DFT results

GGA-PBE predicts that neutral carbon on the silicon site in C$_2$MoSi in P$\bar{4}$m2, no. 115 ((001) biaxial strain ε = +1% (indexed on the ordered crystal's axes), 32 atoms per cell) has a density of states within about 0.4 eV of the Fermi level of 0.486 states/eV per atom.